Computed values

MgRh4ZnGa2 (space group P4/mmm), neutral Rh-on-Zn antisite, 32-atom cell, from the pure elements by rev-vdW-DF2 (remark: doubtful: it includes the strain energy of another functional's geometry) -> formation energy 1.77 eV